Calculated properties

crystal & symmetry & method & result \\
\hline
ReO2 & Pbcn & DFT (r2SCAN) & O quadrupolar coupling magnitude 4.87 MHz; highest O NQR frequency 1.38 MHz \\
La$_6$Ir$_2$Te$_3$Se & C2/m, #12 & r2SCAN+rVV10 & calculated energy gap 0.00 eV \\
Nb5Si3B & P63/mcm & DFT (r2SCAN) & V/N 14.8 Å^3/atom \\
BaCuSbTe$_3$ & P2$_1$/m, #11 & r2SCAN+rVV10 & elastic modulus c$_{11}$ 47.9 GPa; elastic modulus c$_{12}$ 29.6 GPa; elastic modulus c$_{13}$ 24.2 GPa; elastic modulus c$_{22}$ 78.3 GPa; elastic modulus c$_{23}$ 15.7 GPa; elastic modulus c$_{33}$ 66.4 GPa \\
GeO$_2$ & R32, #155 & r2SCAN shifted to the HSE06 gap & E$_{onset}$ (direct absorption, α = 1/μm) 6.23 eV; calculated onset energy in excess of the band gap E$_g$ 0.84 eV; E$_{onset}$ (direct absorption, α = 10/μm) 6.49 eV; direct absorption coefficient at 589 nm 0.00 per μm; ideal PCE at 0.5 μm absorber thickness (direct transitions only) 0.0 % \\
Fe2Co3Ga & P-3m1 & DFT (r2SCAN) & bulk modulus B$_0$ 209 GPa \\
CsUNpO6 & Imma & r2SCAN+U & E$_f$ -3.06 eV/atom \\
Mg$_2$GaSbN$_4$ & Pmn2$_1$, #31 & DFT (r2SCAN) & m$_e$*[100] 0.18 m_0; c-axis electron effective mass 0.21 m_0; effective mass of electrons along the crystallographic b axis 0.23 m_0 \\
CoZnGe & P42/mmc & DFT (r2SCAN) & mean imaginary part of the interband dielectric function from 800 to 2500 nm 11 \\
C16H18N2S2 & P21/c & r2SCAN+rVV10 & d$_{NN}$(C–H) 1.08 Å; d$_{NN}$(C–N) 1.28 Å; nearest-neighbour spacing d(C–C) 1.37 Å; d$_{NN}$(C–S) 1.71 Å \\
BaCa2SnBr8 & P2/m & r2SCAN+rVV10 shifted to the HSE06 gap & E$_{onset}$ (direct absorption, α = 1/μm) 3.95 eV; calculated onset energy in excess of the band gap E$_g$ 0.00 eV; E$_{onset}$ (direct absorption, α = 10/μm) 4.18 eV; direct absorption coefficient at 589 nm 0.00 per μm; ideal PCE at 0.5 μm absorber thickness (direct transitions only) 0.0 % \\
C$_7$H$_5$ClO$_3$ & P2$_1$/c, #14 & r2SCAN+rVV10 & effective electron mass at 16° to the a direction 5.2 m_0; effective mass of electrons along the crystallographic b axis 5.4 m_0; electron effective mass in a direction tilted 16 degrees from the perpendicular to the ab plane 7.4 m_0 \\